According to HSE06 on r2SCAN geometries, an In atom (bonded to 5 O; 3.71 Å from the defect) at interstitial H (charge -1; as H on metal; nearest metals In at 1.9 Å, In at 1.9 Å, Ga at 2.3 Å, In at 3.2 Å and Ga at 3.3 Å) in amorphous In-Ga oxide (In:Ga = 2:1) (remark: such values missed their lab check, which had only other elements; a learned potential made the glass; usually not the lowest form at this charge) has a quadrupole coupling C_Q of ¹¹⁵In of -157 MHz.
According to DFT (r2SCAN), a Pt_Ga center in ordered Ga0.125Al0.875N (Cm, no. 8) (an ordered alloy) (remark: the spin is unsure) has a unpaired electrons (charge -3) of 0.0, a local moment on the Pt atom (charge +2, in its PAW sphere) of 0.42 μB, a local moment on the Pt atom (charge +1, in its PAW sphere) of 0.86 μB, a local moment on the Pt atom (charge 0, in its PAW sphere) of 1.39 μB, a local moment on the Pt atom (charge -1, in its PAW sphere) of 0.99 μB and a local moment on the Pt atom (charge -2, in its PAW sphere) of 0.54 μB.
At the r2SCAN + Landauer transport level, fluorine at a Σ3 (112)[1-10] symmetrical tilt grain boundary in face-centered cubic aluminum (substituting for Al, 1.28 solute atoms per nm²) (remark: this method missed its lab check on pure metals' clean boundaries; may not be converged) shows a specific resistance added to the clean boundary's of 0.077 fΩ m², a specific resistance of 0.416 fΩ m², a mean electron reflection probability of 37.1 % and a Landauer conductance per area of 0.8916 ×10¹⁵ S/m².
At the RPBE level, ZnO (P63mc, no. 186) (wurtzite structure, in biaxial tension in (0001), equal strains in the plane, free along its normal) (remark: not checked against measurements) shows an ideal biaxial strength (first peak of the true stress) of 11.0 GPa and an engineering biaxial strain at the peak stress of 8 %.
According to HSE06 on r2SCAN geometries, an O atom (bonded to 1 In, 1 Ga and 1 Zn; 2.85 Å from the defect) at an O vacancy (charge 0; the missing O was bonded to 1 In and 2 Ga; nearest metals Ga at 1.5 Å, Ga at 1.6 Å, In at 2.3 Å, Zn at 2.9 Å and Zn at 2.9 Å) in amorphous phase of In-Ga-Zn-O with 1:2:1 cation stoichiometry (remark: such values missed their lab check; a learned potential made the glass; the sign means little, as η is near 1) has a quadrupole coupling C_Q of ¹⁷O of 4.75 MHz.
At the optB88-vdW//rev-vdW-DF2 level, (CH3)3CNH2 adsorbed on Ir(111) precovered with 2.5 Me-amd per nm² (1.61 nm² cell, Me-amd: N,N'-dimethylacetamidinate) (remark: the same calculation in rev-vdW-DF2 missed its lab check on clean surfaces; the clean surface's cell may differ in width) shows a change in adsorption energy from the clean surface (positive if weaker) of 0.46 eV.
According to hybrid DFT (HSE06), extra O atom at an interstitial site near the amorphous HfO2/amorphous InGaZnO4 interface (0.8 Å into the amorphous HfO2 from interface 2, bonded to 1 Hf + 1 In + 1 O at charge 0, bonded to 3 Hf + 1 In at charge -2) (remark: one site in one model; a metastable level; this method missed its lab check; includes rebonding) has a mass-weighted displacement ΔQ between the charge states (0/-1) of 5.4 amu^½ Å.
At the HSE06//r2SCAN+rVV10 level, hydroxylated monoclinic ZrO2(001) with a bridging OH coverage of 7.5 per nm², in which 1.9 OH per nm² have been replaced by F (1.07 nm² cell) shows a highest occupied level of the slab's upper half (relative to vacuum) of -8.17 eV and a lowest unoccupied level of the slab's upper half (relative to vacuum) of -2.64 eV.
At the rev-vdW-DF2 level, the surface reaction SiHN(C(CH3)(NCH3))(CH3)(ads) → SiN(C(CH3)(NCH3))(CH3)(ads) + H(ads) on CoSi2(110) (Co/Si termination) (remark: not checked against measurements) shows a reaction energy (each species adsorbed separately) of -0.40 eV.
At the RPBE ΔSCF on r2SCAN+rVV10 geometries level, an I atom (bonded to H, and to Ni of the surface) of intact adsorbed HI on pristine (010) facet of Pnma NiSi (smallest lattice constant b) (coverage 0.89 per nm²) (remark: its lab check passed, but had no case like this; the thin slab distorts; the surface is metastable, as it has a lower form; at best metastable, as a reacted form is lower) shows a core-level I 3d5/2 binding energy (from the Fermi level, calibrated to one measured line) of 620.82 eV.
According to r2SCAN molecular dynamics, a primary In recoil in ordered In0.5Ga0.5As (CuAu-ordered zinc blende structure, bonded to 4 As, 144-atom cell at 0 K, kicked about 3° off [001], 50° from pointing at a bonded neighbour, on a line that passes 2.0 Å from the As atom 1.7 Å ahead, one trajectory after a recoil of 18.8 eV) has a time of the highest potential energy of 194.4 fs, a distance of the struck atom from its site (at the highest potential energy) of 4.07 Å, a closest As-As approach in the cell of 2.19 Å, a closest As-Ga approach in the cell of 2.18 Å, a closest As-In approach in the cell of 2.14 Å and a closest Ga-Ga approach in the cell of 3.45 Å.
At the PBEsol on HSE06 geometries level, a Ca_Al-Cl_O pair in alpha-Al2O3 (charge +2, spin 1, about C1 symmetry, nucleus: Cl with 3 Al at 2.14 to 2.25 Å and 1 Ca at 2.50 Å, part of the defect, 6.03 Å from the atom with the most spin) shows a quadrupole coupling eQVzz/h of ³⁵Cl of -12.7 MHz and a net spin on the atom (in its Voronoi cell) of 0.021 electrons.
At the harmonic transition-state theory on RPBE//rev-vdW-DF2 level, the reaction Al(CH3CH(CH2)CH3)2(Cp)* → Al(CH3CH(CH2)CH3)(Cp)* + CH3CH(CH2)CH3* on Al-terminated D023-ZrAl3(110) (remark: the reactant is unbound in this method, so this means little) shows a log10 of the forward rate constant in s⁻¹ (200 °C) of 12.7, a log10 of the forward rate constant in s⁻¹ (300 °C) of 12.7 and a log10 of the forward rate constant in s⁻¹ (400 °C) of 12.6.
At the HSE06-D3(BJ)//r2SCAN+rVV10 level, the reaction La(acnac)2* + Cl* → La vacancy + LaCl(acnac)2(g) (acnac = 4-iminopent-2-en-2-olate) at a top La atom (originally bonded to 8 Cl) on (10-10) surface of LaCl3 (1.96 nm² cell) (remark: not checked against measurements) shows a desorption energy of the etch product of 4.94 eV.
According to LC-ωPBE-D3(BJ)/SMD//B3LYP-D4, the aqueous HF + H3O⁺ etch step on an oxidized Zr nitride surface (cluster ZrF3-NHZr(OH)3, Zr-N bond broken) (3 further explicit waters, etchant at 1 mol/L, its parts already together, a path on which the metal first binds the new group) (remark: this method missed its lab check; includes the metal's uptake of water; the metal may hold too few waters; forms with a further bridge, which can be much lower, were left out) has a Gibbs energy of the second transition state relative to the separated reactants (Zr-N breaks, 25 °C) of -187.4 kJ/mol and a Gibbs energy of the product complex relative to the separated reactants (25 °C) of -309.9 kJ/mol.
According to transition-state theory with Eckart tunneling on PW6B95-D3(BJ)//ωB97X-D3(BJ), the gas-phase conversion of BClI2 to BI3 via protonolysis by HI with release of HCl (remark: the same calculation in ωB97M-V missed its lab check on rates) has a log10 of the rate constant in cm³ molecule⁻¹ s⁻¹ (100 °C, high-pressure limit) of -27.2, a log10 of the rate constant in cm³ molecule⁻¹ s⁻¹ (200 °C, high-pressure limit) of -24.3, a log10 of the rate constant in cm³ molecule⁻¹ s⁻¹ (300 °C, high-pressure limit) of -22.4 and a log10 of the rate constant in cm³ molecule⁻¹ s⁻¹ (400 °C, high-pressure limit) of -21.0.
At the HSE06 ΔSCF level, a Ga atom (bonded to 4 N at 1.90 to 1.96 Å; 4.0 Å from the defect's centre; 3.5 Å into the GaN from the interface at the Ga face (0001) of GaN) at interstitial H (charge -1; 0.1 Å into the amorphous Al2O3 from the interface at the Ga face (0001) of GaN) in a stack of Al2O3 on GaN(0001) (remark: atoms' shifts narrowly missed their lab check; one small model of the interface; the glass has partly ordered) shows a core-level Ga 2p binding-energy shift (relative to the same atom without the defect) of -0.58 eV.
At the ωB97M-V/SMD//B3LYP-D4 with no outer waters level, the aqueous conversion of [Zr(C4H2O4)(OH)2(H2O)2] (distorted octahedral, singlet, ligand bound by 2 carboxyl O) to [Zr(C4H3O4)(OH)3(H2O)2] (octahedral, singlet, ligand bound by 1 carboxyl O, protonated at carboxyl O) (balanced by liquid water; ligand, in any protonation state: maleate) (remark: not checked against measurements) shows a standard Gibbs energy change at 25 °C of 9.6 kJ/mol.
According to HSE06 on r2SCAN+rVV10 geometries, polar orthorhombic (Pca21) ZrO2 with Nd on 6.25% of the cation sites and compensating vacancies on 1.56% of the O sites ((001) film at -2% biaxial strain, one quasi-random Zr30Nd2O63 cell, uniform polarization reversal with oxygen crossing the cation planes, through Pbcm) (remark: 4f levels left out) has a computed band gap (at the transition state) of 4.8 eV.
According to ωB97M-V/SMD//B3LYP-D4, Sc–O bond cleavage by H3PO4 in the scandium silicate cluster model Sc(OH)2(H2O)-OSi(OH)3 in aqueous solution (3 further explicit waters, etchant at 1 mol/L, a path on which the metal first binds the new group) (remark: this method missed its lab check; the metal has fewer neighbors than in many solids, so may react far more easily than its film; the metal may hold too few waters; ωB97M-V's barriers on metals are below measured ones; forms with a further bridge, which can be much lower, were left out) has a gas-phase electronic part of the Gibbs energy barrier at 25 °C of -45.4 kJ/mol, a continuum solvation part of the Gibbs energy barrier at 25 °C of 95.4 kJ/mol, a zero-point part of the Gibbs energy barrier at 25 °C of -0.6 kJ/mol, a thermal enthalpy part of the Gibbs energy barrier at 25 °C of -3.4 kJ/mol and an entropic (-TΔS) part of the Gibbs energy barrier at 25 °C of 6.5 kJ/mol.
According to DFT (r2SCAN), an O vacancy with added H near the interface of orthorhombic Hf0.5Zr0.5O2(100) on amorphous SiO2 (1.8 Å into the orthorhombic Hf0.5Zr0.5O2 from interface 2) (remark: one site in one model; the passivant doesn't stay bonded at the defect; its depth differs with its charge; not checked against measurements) has a binding energy (positive if bound) relative to a free H atom (charge +2 before and after) of 2.37 eV, a binding energy (positive if bound) relative to a free H atom (Fermi level at the VBM of orthorhombic Hf0.5Zr0.5O2) of 5.18 eV and a binding energy (positive if bound) relative to a free H atom (Fermi level at mid-gap of orthorhombic Hf0.5Zr0.5O2) of 2.95 eV.
According to PBEsol (partly with r2SCAN force constants) + T-matrix and Boltzmann transport, a Ca_C center in 4H-SiC (P63mc, no. 186) (4H polytype, hexagonal (h) C site, charge +3, 1 unpaired electron, Ca relaxed off the site, no free-carrier scattering, 1e20 defects/cm³, 300 K, relaxation-time approximation) (remark: the same calculation in r2SCAN missed its lab check on dopants that give free carriers; the defect's scattering is probably a little low; leaves out scattering by the defect's spin or reorientation; may not be converged in the phonon mesh; rough, as its electronic state depends on the k-points) has a phonon frequency (below which 50% of the heat is carried) of 2.0 THz and a phonon mean free path (below which 50% of the heat is carried) of 1100 nm.
At the r2SCAN+rVV10 level, planar-constrained layered-hexagonal ZnO:S (S on 4.17% of anion sites) (stress-free, Zn48O46S2 cell) (remark: not checked against measurements) shows a lattice constant a of 3.427 Å and a lattice constant c of 4.523 Å.
At the optB88-vdW//rev-vdW-DF2 level, HI adsorbed on Ru(0001) precovered with 2.9 CH2CHCH2 per nm² (1.02 nm² cell) (remark: the same calculation in rev-vdW-DF2 missed its lab check on clean surfaces) shows an adsorption energy (negative if bound) of -0.70 eV.